In3B5As8 (Pm) was studied in revTPSS, where its average DOS within approximately ±0.4 eV of the Fermi level equals 0.236 states/eV per atom.
Within rev-vdW-DF2, filled skutterudite LaFe$_4$P$_{12}$ ((001) biaxial strain, ε = +2.25%) (remark: doubtful) is found to have an average DOS within approximately ±0.4 eV of the Fermi level of 0.300 states/eV per atom.
Li$_4$Ga$_4$SSe$_7$ (#156) was studied in vdW-DF-cx, where its average DOS within approximately ±0.4 eV of the Fermi level equals 0.188 states/eV per atom.
Within DFT-PBEsol, Ni6AuCu2Sn3 (P-3m1) (+2% biaxial strain in the (0001) plane, other dimensions held) is found to have an average DOS within approximately ±0.4 eV of the Fermi level of 0.567 states/eV per atom, a ΔE vs. the undeformed cell of 12.62 meV atom⁻¹ and a ⟨σ$_∥$⟩ (tension positive) of 7.244 GPa.
ordered ScTe$_{0.5}$Se$_{0.5}$ (#156) was studied in optB88-vdW, where its average DOS within approximately ±0.4 eV of the Fermi level equals 0.601 states/eV per atom.
Within PBE+D3(BJ), AlB2P3 (P-3m1) is found to have an average DOS within approximately ±0.4 eV of the Fermi level of 0.238 states/eV per atom.
Sn$_2$Si$_6$C$_7$Ge (#156) ((0001) biaxial strain, ε = +2.4%) was studied in DFT-PBE, where its average DOS within approximately ±0.4 eV of the Fermi level equals 0.088 states/eV per atom and its ⟨σ$_∥$⟩ (tension positive) equals 6.960 GPa.
Within DFT-PBEsol, HfWTi2O8 (Pmmm) (+1.6% biaxial strain in the (001) plane) (remark: doubtful) is found to have an average DOS within approximately ±0.4 eV of the Fermi level of 0.437 states/eV per atom, a spin polarization near the Fermi level of 30.97 % and a largest atomic spin magnetic moment of 0.405 μB.
Within optB88-vdW, W$_2$Mo$_2$SeTe$_7$ (#6) ((001) biaxial strain, ε = +2%) is found to have an average DOS within approximately ±0.4 eV of the Fermi level of 0.364 states/eV per atom.
Within DFT-PBEsol, W$_3$Hf$_5$Si$_6$Ge$_2$ (#25) (uniaxial [010] strain of +2.4%) is found to have an average DOS within approximately ±0.4 eV of the Fermi level of 0.429 states/eV per atom, a ΔE vs. the undeformed cell of 4.051 meV atom⁻¹ and a uniaxial stress (tension positive) of 3.387 GPa.
ReMo3S5Se3 (P3m1) ((0001) biaxial strain, ε_∥ = +1.6%, ε_⊥ = 0) was studied in LAK (remark: doubtful), where its average DOS within approximately ±0.4 eV of the Fermi level equals 0.150 states/eV per atom and its spin polarization near the Fermi level equals 60.34 %.
NbCr3C4 (C2/m) (spins alternating (010) planes) was studied in DFT-PBE, where its average DOS within approximately ±0.4 eV of the Fermi level equals 0.751 states/eV per atom, its largest atomic spin magnetic moment equals 1.585 μB and its E − E(FM start) equals 17.08 meV per Cr atom.